Computed values

α-SiO₂(0001) (quartz) with 9.7 geminal Si–OH groups per nm², C atom (in C3H9Si; bonded to 3 H and Si; one of 3 alike) of the adsorbed product of the step O-H* + SiMe3(NMe2) → O-SiMe3* + HNMe2, coverage 0.70 per nm² by r2SCAN ΔSCF on r2SCAN+rVV10 geometries (remark: not checked against measurements; the product may have lower forms) => E_B(C 1s) − E_B(C 1s of C bonded to 3 H and one Si in SiMe3(NMe2) gas) -0.07 eV, C 1s XPS binding energy shift due to initial-state effects, relative to C attached to 3 H and Si in N-(trimethylsilyl)dimethylamine (TMSDMA) vapor 0.54 eV, relaxation contribution to the C 1s XPS chemical shift (referenced to C with 3 H and one Si as bonded neighbors in TMSDMA vapor) -0.61 eV
the reaction cyclo[C(CH2)CHCHCHCH]* + O* → cyclo[C(CH2)CCHCHCH]* + OH* on Pt(111) by harmonic transition-state theory on r2SCAN+rVV10//rev-vdW-DF2 (remark: the same calculation in rev-vdW-DF2 missed its lab check on barriers) => log10(k_f/s⁻¹) at 200 °C, per site at unit coverages -3.3, log10(k_f/s⁻¹) at 300 °C, per site at unit coverages -0.4, log10(k_f/s⁻¹) at 400 °C, per site at unit coverages 1.6, log10 of the reverse rate constant in s⁻¹ at 300 °C, per site at unit coverages 7.1
cubic wolfram (Im3̄m), off-center substitutional O at the W site by DFT (r2SCAN) (remark: not checked against measurements) => defect formation energy relative to the lowest-energy O site 0.30 eV
monoclinic HfO2 (P21/c), interstitial Hf, in its lowest form at each charge by hybrid DFT (HSE06) (remark: not checked against measurements) => relaxation volume ΔV_rel of the +3 charge state, Fermi energy at the valence band edge 18.7 Å3, relaxation volume ΔV_rel of the +3 charge state, Fermi energy at the conduction band edge 18.9 Å3
amorphous oxide with a metal composition of In:Ga:Zn = 1:3:2, O atom (bonded to 2 Ga and 1 Zn at 1.85 to 1.92 Å) (the highest in coupling of 3 such), defect-free, quenched sample 7 by r2SCAN with semicore states (remark: such values missed their lab check; a learned potential made the glass) => ¹⁷O quadrupolar coupling constant C_Q 5.76 MHz
monoclinic zirconium(IV) oxide, arsenic substituting for zirconium, charge -2, spin 1/2, about C1 symmetry, nucleus: O with 3 Zr at 2.06 to 2.16 Å, 2.97 Å from the atom with the most spin by hybrid DFT (HSE06) (remark: this charge is never the stable one) => principal component of A(¹⁷O) with the smallest absolute value -10.7 MHz, ¹⁷O principal hyperfine coupling constant (middle by magnitude) -10.8 MHz, oxygen-17 hyperfine interaction tensor eigenvalue farthest from zero -16.1 MHz, core contribution to the ¹⁷O Fermi contact term 1.10 MHz
reaction Ru(dmbd)(CO)3* → Ru(dmbd)(CO)2* + CO* on Al-terminated RuAl(100), dmbd: 2,3-dimethylbutadiene by RPBE//rev-vdW-DF2 (remark: this method puts whole depositions too far uphill) => ΔE_r (each adsorbed species calculated separately) -1.13 eV
HI dissociation step (HI* → H* + I*) on PtSi(011) with Si termination in the b < a < c setting by harmonic transition-state theory on RPBE//rev-vdW-DF2 (remark: the saddle is mainly another motion than the bond's breaking; the reactant is unbound in this method, so this means little) => log₁₀ of the forward rate constant k_f (s⁻¹) at 200 °C 11.2, log₁₀ of the forward rate constant k_f (s⁻¹) at 300 °C 11.3, log₁₀ of the forward rate constant k_f (s⁻¹) at 400 °C 11.3
e + Te(SiH₃)₂ → SiH₃ + Te(SiH₃)+ + 2e (dissociative ionization, gas phase) by r2SCAN-D4//ωB97X-D3(BJ) (remark: not checked against measurements) => reaction threshold energy from thermochemistry at 0 K 11.07 eV
rutile (titanium(IV) oxide), interstitial ruthenium atom by DD-RSH-CAM (remark: a lower state may be missing; a further charge may be stable; this method missed its lab check) => most positive thermodynamically stable charge state 6 e, lower end of the stable charge-state range 0.00 e
thermal atomic layer deposition of Ru on Ru(0001) from RuCl₄ and CH₃CH₂OH, with RuCl₄ dosed first, doses: 10 Pa for 2 s then 100 Pa for 10 s, with 5 s purges by a mean-field microkinetic model on rev-vdW-DF2 (worse than guessing on published processes) (remark: this model missed its lab check; by-products leave only because the model's crowding weakens their binding; unlimited, CVD-like growth from an endless supply of gas) => net Ru GPC at 300 °C 2.1 atoms/nm²
gaseous GaH3(AsH3), name: (arsine)trihydridogallium by ωB97M-V//ωB97X-D3(BJ) => energy change of the cation on relaxation from the neutral geometry -1.07 eV
underdense amorphous InGaZnO₄ of density 5.53 g/cm³, In atom (bonded to 5 O; 3.40 Å from the defect) at an O vacancy holding one H (charge +1; as H on metal; the missing O was bonded to 3 In and 1 Ga; nearest metals Ga at 1.9 Å, In at 2.3 Å, In at 2.4 Å, In at 2.5 Å and In at 3.0 Å) by HSE06 on r2SCAN geometries (remark: such values missed their lab check, which had only other elements; a learned potential made the glass) => ¹¹⁵In NMR quadrupolar coupling parameter C_Q -299 MHz
B4 zinc monoxide, defect pair of tin substituting for zinc and a zinc vacancy defect, charge +2, spin 1, about Cs symmetry, nucleus: O with 4 Zn at 1.95 to 1.99 Å, 3.0 Å from the atom with the most spin, mean of 2 alike by r2SCAN on HSE06 geometries (remark: in a test radical the isotropic part was over 25% off the all-electron value) => ¹⁷O A_iso -3.62 MHz, A_dip(¹⁷O) (A∥ = A_iso + 2A_dip) -4.78 MHz
amorphous oxide with a metal composition of In:Ga:Zn = 10:1:1, O atom (bonded to 4 In; 2.76 Å from the defect) at an O vacancy holding two H (charge +2; as one H on metal and a hydroxyl; the missing O was bonded to 4 In; nearest metals In at 2.1 Å, In at 2.2 Å, In at 2.3 Å, In at 2.3 Å and In at 3.4 Å) by HSE06 on r2SCAN geometries (remark: such values missed their lab check; a learned potential made the glass) => ¹⁷O quadrupolar coupling constant C_Q -3.02 MHz
S substituting for Si at the coincidence interface of B20 CoSi(001) with Ru(0001), one solute atom per 0.96 nm², matched at 5:15 surface cells, rotated by 11.6°, Ru strained by 2.5% and -1.4% by DFT (r2SCAN) (remark: this method missed its lab check; an idealized interface, with no sites tried inside the Ru; the host has moments that may be an artifact; the interface was relaxed in a higher electronic state; the conductor would break within itself first) => Rice-Wang embrittlement energy per solute atom, signed negative for embrittlers and positive for cohesion enhancers, solute ending up on the CoSi fracture surface -1.31 eV, solute-induced change in the work of separation per unit area, with the solute left on the CoSi fracture surface -0.22 J m⁻²
Mo native oxide, modeled as a-MoO₃ with 4.1 OH/nm², reaction [C4H9S]* + HfCl4 → Cl* + [C4H9S]HfCl3 at a full inhibitor layer of butanethiol (bound by BuSH + OH* → C4H9S* + H2O; 4.1 per nm²), 1.46 nm² cell by optB88-vdW//r2SCAN+rVV10 (remark: not checked against measurements; one patch of a glass that a learned potential made; the separated products may be too high) => E(separated products) − E(separated reactants) 1.10 eV
pristine molybdenum (110) substrate, surface Mo atom (bonded to 10 Mo, and to O of the adsorbate; level with the adsorbate-free surface's top heavy atom) beside intact adsorbed MoO2Cl2, coverage 0.89 per nm² by r2SCAN ΔSCF on r2SCAN+rVV10 geometries (remark: its lab check passed, but had no case like this; partly dissociated, with a bond stretched by over 18%; at best metastable, as a reacted form is lower) => Mo 3d5/2 BE (vs. E_F, one-point calibration to experiment) 227.93 eV, Mo 3d5/2 chemical shift referenced to the substrate's own Mo 3d5/2 line 0.03 eV, initial-state contribution to the substrate-referenced molybdenum 3d5/2 binding-energy shift 0.13 eV, final-state contribution to the Mo 3d5/2 core-level shift relative to the substrate peak -0.10 eV
H₂O* → OH* + H* on the Si-terminated CoSi₂(111) surface by optB88-vdW//rev-vdW-DF2 (remark: the same calculation in rev-vdW-DF2 missed its lab check) => barrier height from the adsorbed reactant to the transition state 0.40 eV, E_a,app (from the gas-phase reactant) 0.08 eV
SiClI₃ adsorbate on the Si termination of HfSi(210) (axis convention b < c < a) by r2SCAN+rVV10//rev-vdW-DF2 (remark: the same calculation in rev-vdW-DF2 missed its lab check on binding energies; an adsorbate has partly split; a pose with a barely broken bond is lower; some starts fell apart, so it may be short-lived) => ΔG_ads (harmonic approximation, 200 °C, 10 Pa) -1.55 eV, ΔG_ads (harmonic approximation, 300 °C, 10 Pa) -1.29 eV, ΔG_ads (harmonic approximation, 400 °C, 10 Pa) -1.03 eV
amorphous hydrogenated silicon carbonitride (a-SiCN:H) containing 39 at.% hydrogen (Si₃₆N₂₂C₂₈H₅₄ model), reaction Si-CH3 + HF → Si-F + CH4 of one molecule with one Si-CH3 bond, at one 1.87 Å bond picked as typical, with the attacked Si bonded to 2 N and 2 C, and the leaving C to 3 H and 1 Si at angles of 107°, 111° and 115° to the bond by r2SCAN+rVV10 (remark: barely checked against measurements; the glass is a bond-switching model; probably about 0.2 eV too low, to judge by coupled cluster on molecules) => saddle-point energy (isolated molecule + pristine glass taken as zero) 1.50 eV, E_a (from the molecule's lowest state next to the bond) 1.22 eV
orthorhombic palladium monosilicide (Pnma), off-center substitutional C at the Si site by DFT (r2SCAN) => ΔV_rel, 192-site supercell -2.6 Å3, separation between the defect atom and its nearest Si neighbour 1.90 Å, displacement of the C defect atom from its site center 0.80 Å, QTAIM charge of the C defect atom -1.68 e
perovskite-type SrTiO₃, (111) film clamped to the lattice of LaNiO3, space group C2/m, pseudocubic axes a ≤ b ≤ c by DFT-PBEsol (remark: the same calculation in r2SCAN+rVV10 missed its lab check; r2SCAN+rVV10 missed a lab check of how strain shifts anatase's soft mode; omits the quantum motion that keeps real SrTiO3 non-polar) => soft TO mode frequency for E ∥ a 67 cm⁻¹, frequency of the soft mode polarized along b 67 cm⁻¹, soft-mode frequency ω_s in the c direction 67 cm⁻¹, fractional soft-mode contribution to ε_ion along a 0.62, relative weight of the soft mode in the phonon part of the permittivity (E ∥ b) 0.50, soft-mode fraction of the ionic dielectric constant along c 0.50
first transition state in the aqueous oxidation of the Si-H bond of Si(OSiH3)3-H (a cluster model of silicon's native oxide) by H2O2 with F⁻, 3 further explicit waters, etchant at 1 mol/L, its parts already together, multistep oxidation; at this point: Si-O forms and H transfer by B3LYP-D4/C-PCM => length of the Si–H bond to the leaving group 1.474 Å, magnitude of the imaginary frequency ν‡ 77 cm⁻¹, Si-O distance (forming bond) 2.018 Å, forming bond–leaving group bond angle 76 deg
copper cluster (n = 5) on a bare RuO₂(110) substrate, lowest form found, unreacted with the surface by r2SCAN+rVV10 (remark: this method missed its lab check; the slab's magnetism may be an artefact) => energy per atom to break the cluster up completely into isolated adatoms on the surface 1.02 eV, ΔE for detaching one adatom to infinite separation on the surface 1.27 eV, energy per atom relative to the bulk metal 0.66 eV, average energy per atom needed to remove all atoms of the cluster from the surface to vacuum as free atoms 3.47 eV, binding energy relative to separate adsorbed clusters of 3 and 2 atoms (positive if bound) 1.20 eV
monoclinic Ba₃Ge₂N₂ (P2₁/m), r2SCAN structure, axes b < a < c by HSE06 + Boltzmann transport with a constant mean free path (remark: the same calculation in r2SCAN missed its lab check; without dispersion, so weakly bound layers or chains may lie too far apart; so anisotropic that a polycrystal's value can lie far from the mean; numerically unsure, as it hardly conducts in one direction) => Hall carrier density at 295 K from the absolute value of the average Hall coefficient 1.43 ×10²² cm⁻³
an extra Sb atom in amorphous Si2N2O, charge 0, mean over cells by DFT (r2SCAN) (remark: not checked against measurements; a learned potential made the glass; the guest binds to a flaw of the glass in some cells) => energy barrier to migrate 10 Å from the most stable site 3.94 eV
cubic gallium monoarsenide, copper substituting for gallium, in its lowest form at each charge by hybrid DFT (HSE06) => lowest principal elastic dipole moment at charge -1 and E_F = E_v (positive sign: defect expands the lattice) -5.3 eV, elastic dipole tensor, middle principal component, q = -1, E_F at VBM, positive if the defect expands the lattice -0.5 eV, maximum principal elastic dipole, charge -1, E_F − E_VBM = 0 (positive for expansion) -0.5 eV
GeCl₂⁻ + O dissociation channel of electron attachment to an isolated GeOCl₂ molecule by ωB97M-V//ωB97X-D3(BJ) (remark: not checked against measurements) => reaction threshold energy from thermochemistry at 0 K 1.73 eV
dissociation of TiF₄(CO)⁻ into TiF₃(CO)⁻ and F in the gas phase by ωB97M-V//ωB97X-D3(BJ) (remark: not checked against measurements) => E_diss at 0 K 5.30 eV
gas-phase ion-pair formation e⁻ + SnMe3(NC4H8) → SnMe2(NC4H8)⁺ + CH3⁻ + e⁻, ligand: pyrrolidino by PBE0-D3(BJ)//ωB97X-D3(BJ) (remark: not checked against measurements) => reaction threshold energy from thermochemistry at 0 K 8.69 eV
4H-carborundum, defect pair of phosphorus substituting for carbon and a carbon vacancy defect, in its lowest form at each charge by DFT (r2SCAN) (remark: its two charges lie on unlike sites or axes; not checked against measurements) => ε(+2/+1) − E_v 0.71 eV, pressure dependence of the (+2/+1) level above E_V, d(E_T − E_V)/dP -5 meV/GPa, pressure dependence of the (+2/+1) level depth below E_C, d(E_C − E_T)/dP 8 meV/GPa